Calculated properties

## a single Au adatom on bare θ-TaN(0001), ending in Ta
rev-vdW-DF2 results
minimum adatom–Ta distance at the TS of the lowest-barrier hop: 2.65 Å
adatom height at the transition state of the easiest hop, relative to the clean surface's outermost atom: 2.17 Å
net atomic charge from Bader analysis at the saddle of the easiest hop: -0.64 e
magnitude of the adatom's Hirshfeld spin moment at the transition state of the lowest-barrier hop: 0.00 μB

## Ru/Ta(110) (single adatom, 1.5% biaxial compression)
r2SCAN+rVV10 results
d_min(adatom–Ta) at the lowest-energy adsorption site: 2.41 Å
adatom height at the lowest-energy site, relative to the outermost atom of the clean surface: 1.72 Å
Bader charge at the lowest-energy site: -0.98 e
abs(ms) of the adatom from Hirshfeld partitioning, lowest-energy adsorption site: 0.00 μB